DFT results

Task: estimate the r²SCAN+SOC result for triclinic K₄PdAs₂S₈ (space group P-1, no. 2).
Answer: valence spin splitting 0.00 meV, valence spin splitting coefficient α 0.00 eV Å, conduction spin splitting 0.00 meV and conduction spin splitting coefficient α 0.00 eV Å

Q: What does r²SCAN+SOC give for monoclinic C₆H₅NO₂S₃ (space group P2₁/c, no. 14)?
A: The valence spin splitting is 0.00 meV, the valence spin splitting coefficient α is 0.00 eV Å, the conduction spin splitting is 0.00 meV and the conduction spin splitting coefficient α is 0.00 eV Å.